Computed values

LaRhIn (P31m)
functional: DFT (PBEsol)
electronic density of states near the Fermi level (within about 0.4 eV): 0.735 states/eV per atom

orthorhombic Ag3F7Fe (Cmmm), substitutional Br on the F site (Br_F) (2-fold site), 3.57% Br-doped
functional: r2SCAN meta-GGA
remark: not the ground state
electronic density of states near the Fermi level (within about 0.4 eV): 0.341 states/eV per atom
spin polarization P close to the Fermi level: 48.34 %
net spin magnetization integrated over the cell: 16 μ_B
largest local magnetic moment (spin contribution): 4.123 μ_B